First-principles data

Task: estimate the r2SCAN result for lanthanum bismuth oxide (La2BiO5) (space group P21/c).
Answer: Bi-site Vzz -19.3 ×10²¹ V/m², EFG asymmetry (Bi) 0.60, absolute value of eQV_zz/h at the bismuth nucleus 197 MHz and maximum bismuth nuclear quadrupole resonance (NQR) frequency 31.9 MHz